First-principles data

formula	symmetry	system	method	result
Ag2SO3	P21/c	Bi substituting for S, 1 in 8	SCAN+rVV10	net μ_spin per cell 1 μ_B; maximum spin magnetic moment on a single atom 0.151 μ_B
BaCo2F6	P-31m	-	PBEsol	G_Hill 17.44 GPa; Hill Young's modulus E_H 48.18 GPa; elastic stiffness c11 82.44 GPa; elastic stiffness c12 56.10 GPa; elastic stiffness c13 59.88 GPa; elastic stiffness c33 92.56 GPa
Sc3TiIr4	P4/mmm	neutral Ti vacancy, 32-atom cell	r2SCAN	average outward breathing displacement of the defect's nearest neighbours -0.016 Å; maximum host-atom displacement 0.114 Å
MgCd2ZnS4	R3m	(11-20) surface, 4.0 Å film	GAM	IP 6.09 eV